DFT results

polar o-HfO<sub>2</sub> co-doped on the cation sublattice with Ca (3.12%) and Ta (6.25%), no applied stress, Hf<sub>29</sub>Ta<sub>2</sub>CaO<sub>64</sub> quasirandom supercell (one configuration), homogeneous reversal via polar-spacer layer interchange by r2SCAN+rVV10 (remark: another path to the same state is lower) => volume per cation site (TS) 35.28 Å³, calculated energy gap (at the transition state) 4.6 eV
rock salt AlN with Li on 4.17% of the cation sites and Si on 8.33% of the cation sites, stress-free, one quasi-random Al42Si4Li2N48 cell by r2SCAN+rVV10 => cell volume divided by the number of cation sites 16.32 Å³